First-principles data

Formula, System, Theory, Remark, Result
gas-phase dissociation MoCp2(OMe)2 → MoCp(OMe)2 + Cp, -, PBE0-D3(BJ)//ωB97X-D3(BJ), not checked against measurements, bond dissociation energy at 0 K 2.26 eV
polar orthorhombic Pca2₁ HfO2 with Gd on an Hf site paired with a vacant O site at the 180° domain wall on (010), "with the tetragonal pattern kept and the polar layers in register, charge +1, defect at (0, 0, 0) and (0.25, -0.25, -0.25) of the non-polar parent's cell, 3-fold O site, one defect per 53 Å² of wall", r2SCAN on r2SCAN+rVV10 geometries, "not checked against measurements; the defect's form is only metastable; uncorrected for its images' field, which can attract the wall; the defect changes its form as the wall passes", size of its energy difference between the two domains 0.167 eV